First-principles data

Calculations on SiMe2(NMe2)2 adsorbed on bare monoclinic HfO2(-111) (0.76 intact molecules per nm²) with HSE06-D3//r2SCAN+rVV10 (remark: not checked against measurements; at best metastable, as a reacted form is lower in r2SCAN+rVV10) yield an adsorption energy (negative if bound) of -1.91 eV.

Calculations on Ti(C5Me5)(OMe)3 adsorbed on hydroxylated α-Al2O3(0001), with 15.3 bridging OH per nm² (0.73 intact molecules per nm²) with ωB97M-V//r2SCAN+rVV10 (remark: not checked against measurements) yield an adsorption energy (negative if bound) of -1.20 eV.

With RPBE-D3//r2SCAN+rVV10, we obtain for GaEt3 adsorbed on α-cristobalite SiO2(101) with 4.9 single silanols per nm² (0.61 intact molecules per nm²) (remark: the same calculation in r2SCAN+rVV10 missed its lab check) an adsorption energy (negative if bound) of -0.76 eV.

With rev-vdW-DF2//r2SCAN+rVV10, we obtain for Ta(NMe2)5 adsorbed on Si(100)-(2×1), with one H on each dimer atom (0.85 intact molecules per nm²) (remark: not checked against measurements) an adsorption energy (negative if bound) of -0.75 eV.

With optB88-vdW//rev-vdW-DF2, we obtain for the cyclo-C(CH₂CH₃)CH₂CH₂CH₂CH₂CH adsorption structure on Mo(321) (remark: the same calculation in rev-vdW-DF2 missed its lab check) an adsorption energy (negative if bound) of -1.91 eV and a formation energy (against CH4(g) and H2(g)) of 4.42 eV.

Calculations on the cyclo-C(CHCH₂)CHCHCHCHCH adsorption structure on Ru(0001) with r2SCAN+rVV10//rev-vdW-DF2 (remark: the same calculation in rev-vdW-DF2 missed its lab check) yield an adsorption energy (negative if bound) of -4.32 eV and a formation energy (against CH4(g) and H2(g)) of 5.81 eV.

With r2SCAN+rVV10, we obtain for Mo(C₆H₆)₂ adsorbed on the β-Si₃N₄(0001) surface bearing 6.0 F and 6.0 NH groups per nm² (0.67 intact molecules per nm²) (remark: not checked against measurements) an adsorption energy (negative if bound) of -0.55 eV.

With rev-vdW-DF2//r2SCAN+rVV10, we obtain for atomic F adsorbed on hydroxylated monoclinic ZrO2(-111), with 4.5 bridging OH per nm² (coverage 0.75 per nm²) (remark: not checked against measurements; a bond of the surface opens) an adsorption energy (negative if bound) of -3.09 eV and an adsorption energy (against half a free F2 molecule) of -1.91 eV.